Calculated properties

crystal  space group  system  theory  remark  result
Mo2Si3C5  No. 44  -  OFR2  doubtful: it includes the strain energy of another functional's geometry  enthalpy of formation 0.27 eV/atom
CaGa2As2O7  R32  S substituting for O (2-fold site), 14.3% S  HSE  -  calculated largest Eg near the Fermi energy 3.996 eV; calculated energy gap between occupied and unoccupied states 3.996 eV
Ga4BP5  No. 160  (11-20) facet, t_film = 5.6 Å  rMS-RPBEl  -  EA 4.61 eV
V5CuSi2  P-4m2  -  r²SCAN  -  cell volume per atom 12.7 Å3/atom
SnCsSb  No. 12  -  r²SCAN  -  a-axis length 15.06 Å; lattice constant b 4.443 Å; c-axis length 8.707 Å
NbCuAl  I4mm  neutral Cu-on-Nb antisite, 27-atom cell  r²SCAN  -  average outward displacement of the defect's nearest neighbors -0.018 Å; maximum host-atom displacement 0.111 Å
Au3Ge2  No. 2  -  GGA-PBEsol  -  bulk modulus K 111 GPa
Ti2ZrTe4  No. 12  -  r²SCAN  -  cell volume per atom 25.7 Å3/atom
CaAlSiN3  P21  (100) surface, 4.9 Å film  r²SCAN  -  specific surface energy 1.57 J m-2
Bi4Cu3La3  No. 220  Sb atom occupying a Bi lattice site, 1 out of 16  SevenNet-0+D3(BJ) (machine-learned potential)  -  ΔE_sub -0.43 eV
PdIrBaO6  No. 149  neutral H at an interstitial site, cell size N_atoms = 27  r²SCAN  -  maximum host-atom displacement 0.358 Å
cerium gallate  No. 167  -  MVS  -  magnetic moment 0.20 μ_B/atom